Computed values

gaseous TiCl3(OEt), name: trichloro(ethoxo)titanium by G0W0@ωB97X-D3(BJ)//ωB97X-D3(BJ) (remark: not checked against measurements) => binding energy of occupied level 1, counted from the highest, with levels of like energy grouped 11.4 eV, binding energy of occupied level 2, counted from the highest, with levels of like energy grouped 11.4 eV, binding energy of occupied level 3, counted from the highest, with levels of like energy grouped 12.3 eV, binding energy of occupied level 4, counted from the highest, with levels of like energy grouped 12.7 eV, binding energy of occupied level 5, counted from the highest, with levels of like energy grouped 12.7 eV, binding energy of occupied level 6, counted from the highest, with levels of like energy grouped 13.0 eV
the aqueous reaction H2O + SiF3(OHf(OH)3) → SiF3(OH) + Hf(OH)4, undissociated molecules at 1 mol/L in pure water, no explicit solvent by DLPNO-CCSD(T)/CBS//B3LYP-D4 plus ωB97M-V/SMD solvation (remark: checked against only a few measurements) => change in Gibbs energy on reaction at 25 °C 29.7 kJ mol⁻¹
Ni-doped Σ3 (112)[1-10] symmetric tilt grain boundary of fcc Al, one solute atom per 0.78 nm² by r²SCAN (remark: not checked against measurements; may depend on the cell's size) => solute segregation energy at the as-cleaved fracture surface, no redistribution to more stable sites, relative to a substitutional site in bulk Al (negative means attraction to the surface) 0.38 eV
MFM capacitor at V = 0 (film: Pca21 HfO2 (001), both electrodes: Mo (110)), 8 cation planes thick, bcc Mo strained to fit the film, abrupt single-domain model, polarization counted from cubic fluorite, with 1/2 O removed and 1/2 N added for each outermost cation at its top interface, polarized toward the top interface by LDA on r2SCAN+rVV10 geometries (remark: the same calculation in HSE06 missed its lab check) => electron barrier Φ_e at the interface with negative bound polarization charge 1.47 eV, electron Schottky barrier height with polarization pointing toward the interface 1.24 eV, E_F − E_V at the interface that the polarisation points away from 2.81 eV, p-type Schottky barrier with polarisation pointing towards the interface 3.04 eV
a-Si3N4 surface model with 4.3 NH2 sites and 4.3 NH sites per nm², etch step (*N)2SiF2 + HF(g) + NH3(g) → (*N)SiF3 + *NH + NH3(g) (HF breaking the Si-N back bond, with NH3 as the proton's relay; once the site has reacted with 1 HF), at the Si that starts bonded to F at 1.59, F at 1.60, N at 1.71 and N at 1.73 Å, whose 1.71 Å bond breaks, 1.16 nm² cell by r2SCAN+rVV10 (remark: not checked against measurements; one patch of a glass that a learned potential made; one site of one small amorphous model; the surface is metastable, as it has a lower form) => simultaneous adsorption energy of both reactant molecules (below zero when bound) -1.35 eV, E(separated products) − E(separated reactants) at the best site found -1.50 eV
loss of one F atom from adsorbed Al(CH3)2F to the Pt(111) surface, leaving Al(CH3)2* and F* by RPBE//rev-vdW-DF2 (remark: a bond is so stretched that an adsorbate may be little more than its pieces; the barrier may be far too high, as the path may not begin at the reactant's lowest pose; a reactant or product has no intact minimum) => activation energy (E_a) relative to the adsorbed reactant state 1.50 eV
slab of Ge(111) whose top-layer atoms are each capped with one H, etch step (*Ge)GeH2Cl + HCl(g) → *GeH + GeH2Cl2(g) (HCl breaking the last Ge-Ge back bond), 1.25 nm² cell by r2SCAN+rVV10 (remark: this method missed its lab check on barriers) => reaction barrier measured from the adsorbed initial state 1.71 eV, E_TS (relative to separated reactants) 1.46 eV, ΔE‡_rev (adsorbed products → TS) 1.72 eV
an extra Co atom in amorphous SiO2 of low density, Fermi level at mid-gap by r²SCAN (remark: not checked against measurements; the glass is a bond-switching model; a higher charge may be more stable) => lowest-energy charge state 1 e
B on Si's site with added H near the interface of HfO2 on Si(001), 0.0 Å into the amorphous HfO2 from interface 1, the upper (001) face of Si against HfO2 by r²SCAN (remark: one site in one model; the passivant doesn't stay bonded at the defect; not checked against measurements) => binding energy E_b vs. H_i located 7.9 Å into the Si (E_F at the Si CBM, positive = bound) 1.66 eV
loss of one O atom from adsorbed MoOCl4 to the Mo(321) surface, leaving MoCl4* and O*, at an aluminum precoverage of 5.4 atoms per nm², 1.11 nm² cell by harmonic transition-state theory on r2SCAN+rVV10//rev-vdW-DF2 (remark: the same calculation in rev-vdW-DF2 missed its lab check on clean surfaces' barriers; may be too fast, as any rise to the separated fragments isn't counted) => log10 of the fraction of gas-phase collisions with the surface that lead to reaction at 300 °C 0.0
Ti substituting for W in an isolated 2H-WS2 monolayer biaxially compressed by 2% by rev-vdW-DF2 (remark: a lower bound, as the guest's own compounds aren't counted; not checked against measurements) => E_form (neutral, W-rich, hcp Ti reservoir) -0.06 eV, E_form (neutral, S-rich, hcp Ti reservoir) -2.51 eV
V_Si close to the interface between nitrided SiO2 and the polar faces of 4H-SiC, 5.8 Å into the 4H-SiC from interface 1, the Si face, (0001), of 4H-SiC against nitrided SiO2, at a site bonded to 4 C by r²SCAN (remark: one site in one model; the defect moves or rebonds away from this site; includes a wider rearrangement of the stack; the same calculation in HSE06 missed its lab check) => Hubbard U of the defect level, U_eff, with q = +1 as the middle charge state 0.60 eV, Hubbard U of the defect level, U_eff, with q = 0 as the middle charge state -0.05 eV
amorphous ternary oxide containing gallium and zinc in a mole ratio of 2 to 1, Ga atom (bonded to 4 O at 1.81 to 1.90 Å) (the higher in coupling of 2 such), defect-free, quenched sample 4 by r²SCAN (remark: such values missed their lab check; a learned potential made the glass) => nuclear quadrupole coupling constant C_Q of ⁷¹Ga -12.2 MHz, EFG tensor asymmetry 0.63
the gas-phase protolysis Ga(CH3)(OH)2 + H2O → Ga(OH)3 + CH4 by ωB97M-V//ωB97X-D3(BJ) => enthalpy of reaction at 298 K -55.6 kJ mol⁻¹, Gibbs free energy of reaction at 100 °C and 1 bar -45.2 kJ mol⁻¹, Gibbs free energy of reaction at 200 °C and 1 bar -42.7 kJ mol⁻¹, Gibbs free energy of reaction at 300 °C and 1 bar -40.2 kJ mol⁻¹, Gibbs free energy of reaction at 400 °C and 1 bar -37.7 kJ mol⁻¹
bare Ru(0001), band of the antisymmetric C-H stretch of CH3 bonded to C (4 modes per cell) at the reacting site after the step ZnEt2 → ZnEt* + Et*, 1.0 nm² cell by PBEsol (remark: the product may have lower forms) => mean length of the bonds involved in the stretch 1.104 angstrom
electron-impact fragmentation of Nb(CF3)Cl4 gas into a rearranged Nb(CF3)Cl3⁺ cation and the atomic anion Cl⁻ by r2SCAN-D4//ωB97X-D3(BJ) (remark: not checked against measurements) => thermochemical threshold at 0 K 7.62 eV
amorphous SiO2 with 4.1 OH per nm², band of the Hf-N stretch of N bonded to two C and Hf (mixed with the skeletal bend at N bonded to two C and Hf; the 3rd highest in wavenumber of 3 such; one mode per cell) at the reacting site after the step O-H* + Hf(NEtMe)4 → O-Hf(NEtMe)3* + HNEtMe, 1.5 nm² cell by rev-vdW-DF2 (remark: such values missed their lab check in r2SCAN+rVV10; one small patch, and a learned potential made the glass; the product may have lower forms) => harmonic frequency 476 cm⁻¹
monoclinic ZrO2, Y_Zr-F_O pair, charge 0, on the O site with 3 Zr at 2.05 to 2.16 Å, atom: O with 2 Zr at 2.00 to 2.11 Å and 1 Y at 2.16 Å, 2.2 Å from the defect by HSE06 ΔSCF on r2SCAN geometries (remark: such values missed their lab check) => O 1s XPS chemical shift vs. the equivalent site in the defect-free crystal -0.20 eV, O 1s core-level shift with respect to the site-averaged pristine bulk value -0.45 eV
CHF3 adsorbed on bare Ni(111), coverage 1.20 per nm², intact by r2SCAN+rVV10 => net charge of the adsorbed species by Bader partitioning -0.05 e, change in surface work function due to the adsorbate 0.09 eV, absolute Hirshfeld spin moment of the adsorbate 0.00 μB
P_i in amorphous Ru50Ti50, relaxed from the largest voids, mean over sites by r²SCAN (remark: a learned potential made the glass) => net atomic charge of P at its resting site from Bader analysis -1.07 e, QTAIM atomic volume of P at the equilibrium position 15.7 Å³, m_P at the local minimum 0 μB, nearest-neighbor distance of P in the relaxed structure 2.33 angstrom
monoclinic HfO2, Li_i-Si_Hf pair, charge 0, spin 1/2, about C1 symmetry, nucleus: O with 1 Si at 1.64 Å and 2 Hf at 2.10 to 2.18 Å, 1.64 Å from the atom with the most spin by DD-PBE0 on HSE06 geometries (remark: this charge is never the stable one) => ¹⁷O isotropic hyperfine coupling constant -40.9 MHz, ¹⁷O anisotropic hfi parameter (A∥ − a)/2 -9.52 MHz, e²qQ/h for ¹⁷O -2.86 MHz, site spin magnetisation (Voronoi-cell integration) 0.054 electrons
4H-SiC (P63mc), vacancy of Si next to interstitial O, on the quasi-cubic site of Si, net spin 1 μB at charge -1 and 0 μB at charge -2, in a metastable form at charge -1 by DD-r2SCAN (remark: the same atoms are lower as another defect) => configuration-coordinate difference ΔQ between the q = -1 and q = -2 equilibrium geometries 0.78 amu^½ Å, maximum displacement of any atom between the q = -1 and q = -2 geometries 0.07 angstrom
amorphous 3:2:1 indium-gallium-zinc oxide, Ga atom (bonded to 4 O at 1.83 to 1.90 Å), defect-free, quenched sample 6 by r²SCAN (remark: such values missed their lab check; a learned potential made the glass) => nuclear quadrupole coupling constant C_Q of ⁷¹Ga 16.4 MHz, EFG tensor asymmetry 0.14
O-site-doped In2O3 (Ia-3) with [Cl]/([Cl] + [O]) = 1.04% (4.8×10²⁰ cm⁻³), periodic array of neutral dopants, at the undoped r2SCAN lattice, no spin-orbit coupling by r²SCAN (remark: not checked against measurements) => dopant-induced VB edge shift (host-core reference) -0.016 eV, VBM spectral weight 98 %, percentage contribution of chlorine to the valence band maximum (VBM) 0.1 %, dopant-induced CB edge shift (host-core reference) -0.010 eV, conduction-band-edge spectral weight after doping 99 %, Cl-projected weight of the conduction-band edge 0.4 %